Calculated properties

Task: estimate the HSE result for hafnium-site niobium neighboring hafnium-site indium in m-HfO$_{2}$ (charge -1, spin 1/2, about C1 symmetry, nucleus: Nb with 7 O at 1.94 to 2.27 Å, part of the defect and with the most spin) (remark: transition-metal guests' couplings missed their lab check; much of the isotropic part may be the PAW potential's error; the PAW potential put a test molecule's isotropic part far off; the orbital term is left out, and may be large).
Answer: isotropic ⁹³Nb hyperfine coupling a -253 MHz